Calculations on wurtzite manganese monoselenide with r2SCAN+rVV10 yield a density of 4.51 g/cm³, an energy above competing phases of 25 meV/atom and a cohesive energy of 3.98 eV/atom. As measured, MnSe (Fm-3m) has a cohesive energy of 680 kJ/mol (heats of formation). As measured, MnSe (cubic, Fm-3m) has a density of 5.59 g/cm³ (288 K).

Calculations on GaAlSe2S (P-3m1, No. 164) with r2SCAN+rVV10 yield a density of 4.31 g/cm³, an energy above competing phases of 61 meV/atom and a cohesive energy of 3.92 eV/atom.

Calculations on LiAgHgSnS4 (I-4, No. 82) with r2SCAN yield a density of 4.91 g/cm³, an energy above competing phases of -2 meV/atom and a cohesive energy of 3.09 eV/atom.

Calculations on potassium scandium telluride (KScTe2) (P63/mmc, No. 194) with r2SCAN yield a density of 4.30 g/cm³, an energy above competing phases of 6 meV/atom and a cohesive energy of 3.83 eV/atom.

With r2SCAN, we obtain for magnesium beryllium nitride (MgBe2N2) (P63/mmc, No. 194) a density of 3.04 g/cm³, an energy above competing phases of 77 meV/atom and a cohesive energy of 4.91 eV/atom.

With r2SCAN, we obtain for lanthanum nickel bromide (La8Ni26Br3) (P2/m, No. 10) a density of 7.36 g/cm³, an energy above competing phases of 60 meV/atom, a cohesive energy of 4.65 eV/atom and a states at Fermi level of 0.62 per eV per atom.

Calculations on the Ti-Rh-Al compound TiRh3Al2 (C2/m, No. 12) with r2SCAN yield a density of 8.26 g/cm³, an energy above competing phases of 8 meV/atom, a cohesive energy of 5.80 eV/atom and a states at Fermi level of 0.27 per eV per atom.

With r2SCAN+rVV10, we obtain for Ta21Se5S4 (P4, No. 75) a density of 13.42 g/cm³, an energy above competing phases of 85 meV/atom, a cohesive energy of 7.19 eV/atom and a states at Fermi level of 0.44 per eV per atom.

Calculations on Si7C (P-43m, No. 215) with r2SCAN yield a density of 2.50 g/cm³, an energy above competing phases of 261 meV/atom, a cohesive energy of 4.85 eV/atom and a states at Fermi level of 0.02 per eV per atom.

Calculations on Hf4TaCu3Tl (Cmcm) with r2SCAN yield a density of 12.82 g/cm³, an energy above competing phases of 77 meV/atom, a cohesive energy of 5.30 eV/atom and a states at Fermi level of 0.65 per eV per atom.

Calculations on nickel manganese molybdenum nitride (NiMn3Mo2N6) (R3m, No. 160) with r2SCAN yield a density of 7.21 g/cm³, an energy above competing phases of 37 meV/atom and a cohesive energy of 5.02 eV/atom.

With r2SCAN+rVV10, we obtain for Ca3C18F2 (P-62m) a density of 2.61 g/cm³, an energy above competing phases of 75 meV/atom, a cohesive energy of 6.95 eV/atom and a states at Fermi level of 0.25 per eV per atom.